BiSbS2Br2 in #31 was studied in PBE+D4 (remark: doubtful: it includes the strain energy of another functional's geometry), where its energy of mixing from SbSBr and BiSBr in the Pnma structure equals -1.803 meV/atom.